Simulation summary

[r2SCAN+SOC] FeCoNi2 (P4/mmm), +2% (001) biaxial strain, out-of-plane dimension fixed: DOS near E_F (about ±0.2 eV) = 0.604 states/eV per atom, max. atomic spin moment m_s = 3.057 μB, maximum magnitude of the site-projected orbital moment = 0.073 μB
[PBEsol+SOC] BaLaNiO4 (I4mm): DOS near E_F (about ±0.2 eV) = 0.169 states/eV per atom
[HSE12] V2Al3 (C2/m): DOS near E_F (about ±0.2 eV) = 0.198 states/eV per atom
[LDA] BaPdSi2 (R-3m): DOS near E_F (about ±0.2 eV) = 0.373 states/eV per atom, mean Fermi speed = 5.460 10⁵ m/s
[PBEsol+U] GdCuMnGe2 (I-4m2), (100) plane strained biaxially by -1.2%: DOS near E_F (about ±0.2 eV) = 0.514 states/eV per atom, spin polarisation in the vicinity of the Fermi level = -27.33 %, max. atomic spin moment m_s = 6.957 μB
[PBEsol] NbPdGe (P63mc): DOS near E_F (about ±0.2 eV) = 0.664 states/eV per atom, G_H = 61.05 GPa, E_VRH = 164.6 GPa, C11 = 297.8 GPa, C12 = 175.3 GPa, C13 = 128.5 GPa
[HSE06] WRuAl2 (Amm2), lattice parameters set to WRuIr2 values: DOS near E_F (about ±0.2 eV) = 0.566 states/eV per atom
[HSE06] RuCoNiAl3 (P4mm), +2% biaxial strain in the (001) plane, other dimensions held: DOS near E_F (about ±0.2 eV) = 0.199 states/eV per atom, energy difference ΔE with respect to the unstrained lattice = 13.39 meV/atom, average of the two in-plane principal stresses (tension taken as positive) = 8.520 GPa